* AlPb [P4/mmm]: DFT-PBEsol (remark: doubtful: the cell and its end members may not have kept one structure) ΔE_mix vs. Fm-3m Pb and Fm-3m Al 265.9 meV/atom